Computed values

Task: estimate the rigid-ion Morse (force field) result for tetragonal ordered Ba0.5Sr0.5TiO3 (I4mm, tetragonal) (remark: doubtful: the cell and its end members may not have kept one structure).
Answer: energy of mixing from BaTiO3 and SrTiO3 in the P4mm structure 5.880 meV/atom